Simulation summary

Ba2Au5Sb2As [P-4m2, #115] by MS0 (remark: doubtful: it includes the strain energy of another functional's geometry) -> energy relative to the composition-weighted average of Ba2Au5As3 and Ba2Au5Sb3 in their P-4m2 forms -41.74 meV/atom